Calculated properties

r²SCAN predicts that C$_{i}$ in FeGa$_3$ in P4$_2$/mnm has a binding energy for single-C insertion of -2.70 eV, a volume change on inserting one C atom of 6.7 Å³ and a change in total cell magnetisation on addition of one carbon atom of 0.00 μB. r²SCAN predicts that C$_{i}$ in Y$_3$Ni$_{19}$B$_{10}$ in C2/m (remark: with the framework broken) has a binding energy for single-C insertion of -1.74 eV.